When Sn$_3$GeS$_4$Se$_4$ (space group P222, #16) is calculated with rVV10, the electron band mass is 0.45 m_e.
We ran LDA on a (10$\bar{1}$0)-oriented Mg$_3$RhAl$_3$Si$_2$ surface (space group P$\bar{6}$2m, #189) (thickness t = 17.4 Å) and found that its workfunction is 4.11 eV.
We ran r2SCAN on holmium iron boride (HoFe₃B₂) (space group P6/mmm, no. 191) and found that its magnetization M is 1.47 μB per atom.
When the Mn$_{\mathrm{Ge}}$ defect (site 1 of 2) in germanium-III (substitution level 1/48) is calculated with PBEsol, the net spin magnetic moment per cell is 3 μB and the largest atomic spin magnetic moment is 3.148 μB.
We ran HSE06 on a neutral Sb vacancy (next to 1 Al and 3 In) in In3AlSb4 (space group C2) (48-atom cell) and found that its calculated energy gap between occupied and unoccupied states is 0.000 eV.
When the Sn$_{\mathrm{Ga}}$ defect in LaIr$_2$Ga$_2$ (space group I4/mmm, #139) (substitution level 1/10) is calculated with PET-MAD-S 1.6 (machine-learned potential), the substitutional energy is 0.67 eV.
We ran HSE06 on As substituting for S (site 1 of 3) in wurtzite-stannite Cu2ZnGeS4 (space group Pmn21) (1 in 16) (remark: doubtful: it includes the strain energy of another functional's geometry) and found that its substitutional energy is 1.86 eV.
We ran PBEsol on the Ni$_{\mathrm{Co}}$ defect (4-fold site) in hexagonal dicobalt phosphide (substitution level 1/18) and found that its lattice parameter along the a axis is 5.674 angstrom, its c lattice constant is 3.344 angstrom, its average bond length at the dopant site (4 nearest neighbors) is 2.215 angstrom and its change in average atomic volume is 0.155 %.
When Pb substituting for Pd (11-fold site) in hexagonal Pd2Ge (space group P-62m) (16.7% Pb) is calculated with r2SCAN, the density of states within about 0.4 eV of the Fermi energy is 0.348 states/eV per atom.
When MoRh$_2$Ni (space group Amm2, #38) is calculated with r2SCAN, the lattice parameter along the a axis is 4.261 angstrom, the cell parameter along the b axis is 5.383 angstrom, the c lattice constant is 9.274 angstrom, the crystallographic density D$_x$ is 11.25 g/cm^3, the mean nearest-neighbour (NN) spacing is 2.613 angstrom and the mean interatomic distance between nickel and its 12 nearest neighbouring atoms is 2.653 angstrom.
When Pt$_3$Pd$_2$Zn$_4$ (space group P$\bar{3}$m1, #164) is calculated with PET-MAD-S 1.6 (machine-learned potential), the E$_f$ is -0.54 eV atom⁻¹.
When a (10$\bar{1}$0)-oriented film of Ta$_2$Nb (around 12 Å thick, {211} surface in the parent cubic setting, substitutional V on the outermost Ta sites) is calculated with PBEsol, the density of states within about 0.2 eV of the Fermi energy is 1.198 states/eV per atom, the electron spin polarization in an energy window around E$_F$ is -1.20 % and the largest atomic spin magnetic moment is 1.493 μB.
When the neutral V$_{\mathrm{S}}$ defect (site 2 of 4) in Cd$_5$ZnS$_4$Te$_2$ (space group P3m1, #156) (supercell of 36 atoms) is calculated with r2SCAN, the mean radial displacement of the defect's first coordination shell (positive outward) is -0.365 angstrom and the displacement d$_{max}$ of the most displaced host atom is 0.900 angstrom.
When the Co$_{\mathrm{Rh}}$ defect in Ir$_2$RhGa$_4$ (space group I4/mmm, #139) (substitution level 1/4) is calculated with HISS, the density of states within about 0.4 eV of the Fermi energy is 0.281 states/eV per atom.
We ran PET-OMat-S (machine-learned potential) on Ni$_2$SnS$_4$ (space group Fd$\bar{3}$m, #227) and found that its B$_0$ is 74 GPa.
When the Pd$_{\mathrm{Ir}}$ defect in CuAu-type NbIr (substitution level 1/16) is calculated with r2SCAN, the density of states within about 0.4 eV of the Fermi energy is 0.746 states/eV per atom.